Computed values

crystal	case	theory	remark	result
amorphous multicomponent oxide with In, Ga and Zn cations in a mole ratio of 3:2:1	O atom (bonded to 4 In; 3.15 Å from the defect) at interstitial H (charge -1; as H on metal; nearest metals Ga at 1.5 Å, In at 2.3 Å, Ga at 3.4 Å, Ga at 3.7 Å and Zn at 3.8 Å)	HSE06 on r2SCAN geometries	such values missed their lab check; a learned potential made the glass; usually not the lowest form at this charge; includes a lasting rearrangement of the glass	quadrupole coupling C_Q of ¹⁷O -3.06 MHz
amorphous In-Ga-Zn oxide (In:Ga:Zn = 4:1:1)	O atom (bonded to 3 In; 3.67 Å from the defect) at interstitial H (charge -1; as H on metal; nearest metals Ga at 1.6 Å, In at 2.0 Å, In at 3.1 Å, In at 3.3 Å and In at 3.4 Å)	r²SCAN	such values missed their lab check; a learned potential made the glass; usually not the lowest form at this charge; includes a lasting rearrangement of the glass	quadrupole coupling C_Q of ¹⁷O 5.10 MHz; field-gradient asymmetry η 0.49
amorphous multicomponent oxide with In, Ga and Zn cations in a mole ratio of 2:1:2	O atom (neighbours Zn at 1.96 Å (which has 4 O), Ga at 2.04 Å (5 O), In at 2.11 Å (6 O), Zn at 2.24 Å (5 O); 3.94 Å from the defect) at an O vacancy holding two H (charge 0; as two H on metals; the missing O was bonded to 2 In and 1 Zn; nearest metals Zn at 2.0 Å, In at 2.1 Å, Zn at 2.9 Å, In at 3.1 Å and Zn at 3.4 Å)	r²SCAN	such values missed their lab check; a learned potential made the glass; includes a lasting rearrangement of the glass	quadrupole coupling C_Q of ¹⁷O 3.08 MHz; field-gradient asymmetry η 0.64
amorphous indium gallium oxide with an atomic In:Ga ratio of 1:5	O atom (bonded to 3 Ga; to 4 Ga without the defect; 2.95 Å from the defect) at an O vacancy (charge 0; the missing O was bonded to 3 Ga; nearest metals Ga at 1.5 Å, Ga at 1.8 Å, Ga at 2.4 Å, Ga at 2.9 Å and In at 3.6 Å)	r²SCAN	such values missed their lab check; a learned potential made the glass	quadrupole coupling C_Q of ¹⁷O -3.38 MHz; field-gradient asymmetry η 0.67